{"formula": "diamond cubic Si", "case": "Pt_Si-C_Si complex, charge 0, C3v symmetry, local vibrational mode: the highest of 2, 2-fold degenerate", "xc": "DFT-r2SCAN", "harmonic wavenumber ν̃ [cm-1]": 629, "ω_harm (64-site cell, 1 k-point) [cm-1]": 669, "harmonic LVM frequency (defect carbon as ¹³C instead of ¹²C) [cm-1]": 611}
{"formula": "bare α-quartz SiO2(0001), closed by siloxane bridges", "case": "band of the Si-O stretch of O bonded to Hf and Si (mixed with the motion of the slab's own bonds; one mode per cell) at the reacting site after the step HfCl4 → HfCl3* + Cl*, computational cell 1.4 nm² in area", "xc": "DFT-PBEsol", "remark": "such values missed their lab check in r2SCAN+rVV10; the product may have lower forms", "band position (harmonic approximation) [cm-1]": 990}